First-principles data

silver platinum boride AgPtB (P-3m1), uniaxially strained by -3% along [11-20]
functional: BEEF-vdW
remark: doubtful: the cells may differ in a second way, such as a distortion that only some of them made, so their differences needn't come from the stated change
density of states within about 0.4 eV of the Fermi level: 0.370 states/eV per atom